Calculated properties

1. an isolated pair of neutral Mg and K atoms, lowest electronic state found, spin-unrestricted: scalar-relativistic ωB97M-V (remark: unlike r2SCAN's) net unpaired electron count at an internuclear distance of 0.6 Å 1
2. an isolated pair of neutral Na and Rb atoms, lowest electronic state found, spin-unrestricted: scalar-relativistic ωB97M-V (remark: unlike r2SCAN's) net unpaired electron count at an internuclear distance of 0.3 Å 2, net unpaired electron count at an internuclear distance of 0.35 Å 2, net unpaired electron count at an internuclear distance of 0.4 Å 2, net unpaired electron count at an internuclear distance of 0.45 Å 2, net unpaired electron count at an internuclear distance of 0.5 Å 2, net unpaired electron count at an internuclear distance of 0.6 Å 2
3. pair of neutral Y and Au atoms in vacuum, lowest electronic state found, spin-unrestricted: scalar-relativistic r2SCAN net unpaired electron count at an internuclear distance of 1.4 Å 2, net unpaired electron count at an internuclear distance of 1.5 Å 2, net unpaired electron count at an internuclear distance of 1.6 Å 2
4. an isolated pair of neutral He and Ni atoms, lowest electronic state found, spin-unrestricted: scalar-relativistic r2SCAN (remark: spin-contaminated, so the true ground state's may differ) net unpaired electron count at an internuclear distance of 1.3 Å 0.00, net unpaired electron count at an internuclear distance of 1.4 Å 0.00
5. pair of neutral K and Ag atoms in vacuum, lowest electronic state found, spin-unrestricted: scalar-relativistic r2SCAN net unpaired electron count at an internuclear distance of 1.4 Å 0.00, net unpaired electron count at an internuclear distance of 1.5 Å 0.00, net unpaired electron count at an internuclear distance of 1.6 Å 0.00, net unpaired electron count at an internuclear distance of 1.8 Å 0.00, net unpaired electron count at an internuclear distance of 2 Å 0.00, net unpaired electron count at an internuclear distance of 2.2 Å 0.00
6. an isolated pair of neutral Al and Cd atoms, lowest electronic state found, spin-unrestricted: scalar-relativistic r2SCAN net unpaired electron count at an internuclear distance of 0.2 Å 1, net unpaired electron count at an internuclear distance of 0.25 Å 1, net unpaired electron count at an internuclear distance of 0.3 Å 1, net unpaired electron count at an internuclear distance of 0.35 Å 1, net unpaired electron count at an internuclear distance of 0.4 Å 1, net unpaired electron count at an internuclear distance of 0.45 Å 1
7. pair of neutral C and Ar atoms in vacuum, lowest electronic state found, spin-unrestricted: scalar-relativistic r2SCAN net unpaired electron count at an internuclear distance of 2.4 Å 2
8. pair of neutral N and Sb atoms in vacuum, lowest electronic state found, spin-unrestricted: scalar-relativistic MP2 (remark: unlike r2SCAN's) net unpaired electron count at an internuclear distance of 1 Å 0.00